DFT results

Sb on N's site in wurtzite AlN (space group P63mc) (net spin 0 μB at charge +4 and 1 μB at charge +3, in a metastable form at charge +3) was studied in HSE06 (remark: one charge is never the lowest (negative U); the spin is unsure; a lower electronic state was found; an unsure charge correction; such barriers missed their lab check, and real ones can be far lower), where its classical hole capture barrier at charge +3 from the configuration coordinate diagram equals 0.06 eV and its ΔEb for h⁺ capture (Marcus), initial charge state +3 equals 0.10 eV.

Within r2SCAN, a native O interstitial in monoclinic zirconia (space group P21/c, #14) (net spin 0 μB at charge +2 and 1 μB at charge +1) (remark: one charge is never the lowest (negative U); from an extrapolated curve; such barriers missed their lab check, and real ones can be far lower) is found to have a ΔEb for electron capture, q = +2 (classical, from potential energy curves along the configuration coordinate) of 0.06 eV.

Within r2SCAN, S replacing O in ordered Hf0.5Zr0.5O2 (space group Pc, #7) (on the O site with 2 Hf + 2 Zr neighbours at a mean 2.19 Å, net spin 0 μB at charge +6 and 1 μB at charge +5) (remark: it has rearranged away from the named sites; one charge is never the lowest (negative U); an unsure charge correction; the carrier changes its orbital on the way; a lower structure may be missing; the host also self-traps holes; such barriers missed their lab check, and real ones can be far lower) is found to have a classical hole capture barrier at charge +5 from the configuration coordinate diagram of 0.00 eV and a ΔEb for h⁺ capture (Marcus), initial charge state +5 of 0.01 eV.

Within HSE06, a N–Ta defect pair (N(O)–Ta(Hf)) in m-hafnium oxide (on the O site with 3 Hf neighbours at a mean 2.08 Å, net spin 1 μB at charge +3 and 0 μB at charge +2, in a metastable form at charge +2) (remark: one charge is never the lowest (negative U); the pair isn't bound at some charges; such barriers missed their lab check, and real ones can be far lower) is found to have a ΔEb for electron capture, q = +3 (classical, from potential energy curves along the configuration coordinate) of 1.69 eV and a Marcus barrier for electron capture in charge state +3 of 1.35 eV.